DFT results

tetragonal (P42/nmc) Hf0.5Zr0.5O2:Sc,H with Sc at a cation-site fraction of 6.25% and H at an anion-site fraction of 3.12%, stress-free, one quasi-random Hf15Zr15Sc2O62H2 cell; r2SCAN+rVV10; effective number of nearest neighbors of Sc: 6.5; average bond length of Sc: 2.144 Å; effective number of nearest neighbors of Hf: 6.5; average bond length of Hf: 2.135 Å; effective number of nearest neighbors of Zr: 6.8; average bond length of Zr: 2.153 Å